rVV10 run on FeC₆Sn₂N₆ in P3̄, sheet, number of layers: 2 finished: cleavage energy = 0.57 J/m2
r2SCAN meta-GGA run on Mg3Zr2 in R-3m, (0001) surface, 12.9 Å film finished: E_vac − E_F = 3.94 eV
TM run on Cu2MnSiSe4 in Pmn21, Bi substituting for Si, 1 in 4 finished: net spin magnetic moment per cell = 19 μB, largest local spin magnetic moment μ_spin = 4.252 μB
r2SCAN meta-GGA run on 6R-TaSe₂, P_Se (site 4 of 4), 25% P doping finished: near-Fermi-level density of states (DOS, window half-width ≈ 0.4 eV) = 0.387 states/eV per atom